DFT results

Compound & Theory & Remark & Longitudinal speed of sound [km/s] & Transverse speed of sound [km/s] \\
\hline
non-crystalline Si$_{0.5}$B$_{0.22}$Mg$_{0.18}$Al$_{0.1}$O$_{1.21}$N$_{0.3}$ & r²SCAN+rVV10 & a learned potential made the glass & 6.58 & 3.77 \\